Simulation summary

* amorphous indium-gallium oxide (3:1 In:Ga), O atom (of those within 4 Å) whose 1s level changes most at interstitial H (charge -1): r2SCAN ΔSCF (remark: not checked against measurements; a learned potential made the glass; without the cell's charged background, about 0.2 eV higher per unit of positive charge; some sites may ionize in a larger cell; some sites aren't minima in HSE06; some sites include a lasting rearrangement of the glass; most sites probably have a lower form) average O 1s chemical shift for oxygen bonded to 4 In (8 sites, relative to the mean oxygen binding energy in the defect-free film) -0.60 eV, O 1s XPS binding energy shift from the oxygen average of the defect-free film, mean of the 3 sites coordinated to 1 In and 2 Ga 0.21 eV
* Si0.75Ge0.25(001) channel strained to Si with HfO2/SiO2 as gate dielectric, O atom (bonded to 2 Si at 1.60 to 1.62 Å with an angle of 163°; 3.5 Å from the defect's centre; 2.6 Å into the amorphous SiO2 from the Si0.75Ge0.25/SiO2 interface at the channel's lower face) at a Si dangling bond (backed by two Ge and one Si) with P in place of the Si (charge 0; 0.5 Å into the Si0.75Ge0.25 from the Si0.75Ge0.25/SiO2 interface at the channel's lower face) in a stack: r2SCAN ΔSCF on HSE06 geometries (remark: atoms' shifts narrowly missed their lab check; one small model of the interface; the alloy is an ordered stand-in) O 1s XPS chemical shift from the mean line inside the amorphous SiO2 on the top face of the channel in the defect-free stack -0.01 eV